PBEsol predicts that TiTaSiGe (Pmmm) ((010) in-plane biaxial strain of -3%) has an electronic density of states near the Fermi level (within about 0.2 eV) of 0.445 states/eV per atom. MACE-MPA-0 (machine-learned potential) predicts that ordered Sc₀.₆In₀.₂Al₀.₂N (R3m) has a heat of formation of -1.31 eV per atom. PBEsol predicts that BAlNSb (Pmc2₁) has a heat of formation of -0.19 eV per atom. PBEsol predicts that HfZr3V2N6 (P-3m1) (remark: doubtful) has a mass density of 8.075 g/cm³, a mean distance to the closest neighbouring atom of 2.190 Å, a unit cell dimension a of 3.033 Å, a unit cell dimension c of 16.47 Å and an average distance from the V site to its 6 nearest neighbors of 2.119 Å.